Computed values

Ba2Sn2Sb3 (P-1), Vac_Sb^0 center (site 2 of 3), 28-atom cell, from the pure elements / hybrid DFT (HSE06) (remark: doubtful: it includes the strain energy of another functional's geometry) / E_form 0.30 eV
Sr2Pt3AuSi4 (P-4m2), Pt_Au^0 center, 40-atom cell, from the pure elements / OFR2 (remark: doubtful: it includes the strain energy of another functional's geometry) / E_form -1.05 eV
Al6PAs3Sb2 (Pm), Vac_As^0 center (site 2 of 3), 24-atom cell, from the pure elements / DFT (PBEsol) / E_form 3.30 eV
AgCu2I4 (P-42m), neutral Cu vacancy, 28-atom cell, from the pure elements / hybrid DFT (HSE06) (remark: doubtful: it includes the strain energy of another functional's geometry) / E_form 1.70 eV
BaYCuNiO5 (P4mm), O_i^0 center, 36-atom cell, from the pure elements / hybrid DFT (HSE06) (remark: doubtful: it includes the strain energy of another functional's geometry) / E_form -0.63 eV
Mg3Zn2Sn (P4/mmm), Mg_Sn^0 center, 54-atom cell, from the pure elements / optB88-vdW (remark: doubtful: it includes the strain energy of another functional's geometry) / E_form 0.14 eV
Ti5Ge3N (P63/mcm), Vac_N^0 center, 36-atom cell, from the pure elements / DFT (PBEsol) / E_form 2.94 eV
E-phase TiNiSi, Ni_Si^0 center, 24-atom cell, from the pure elements / DFT (PBEsol) / E_form 2.35 eV
Sc2Rh5CuB2 (P4/mbm), Sc_Rh^0 center (4-fold site), 40-atom cell, from the pure elements / hybrid DFT (HSE06) (remark: doubtful: it includes the strain energy of another functional's geometry) / E_form 1.96 eV
Hf2Ta3VC6 (C2/m), Va_C^0 center (next to 3 Hf and 3 Ta), 36-atom cell, from the pure elements / hybrid DFT (HSE06) (remark: doubtful: it includes the strain energy of another functional's geometry) / E_form 0.80 eV
La2Pt4GaAl3 (P-4m2), H_i^0 center, 40-atom cell, from the pure elements / hybrid DFT (HSE06) (remark: doubtful: it includes the strain energy of another functional's geometry) / E_form -0.04 eV
W3MoGeSi7 (Imm2), W_Si^0 center (site 1 of 5), 36-atom cell, from the pure elements / hybrid DFT (HSE06) (remark: doubtful: it includes the strain energy of another functional's geometry) / E_form 4.31 eV
GaAl3Sb4 (Cc), neutral Al vacancy (site 3 of 3), 32-atom cell, from the pure elements / hybrid DFT (HSE06) (remark: doubtful: it includes the strain energy of another functional's geometry) / E_form 3.48 eV
CaRuBi2O8 (P2/m), Ca_Bi^0 center, 24-atom cell, from the pure elements / MACE-MPA-0 (machine-learned potential) (remark: doubtful) / E_form -2.80 eV
Ba2Rh3IrSn4 (P-4m2), Ir_i^0 center, 30-atom cell, from the pure elements / rev-vdW-DF2 (remark: doubtful: it includes the strain energy of another functional's geometry) / E_form 2.36 eV
YPd2Zn4 (P42/mnm), Vac_Pd^0 center, 28-atom cell, from the pure elements / PET-OMat-S (machine-learned potential) / E_form 1.63 eV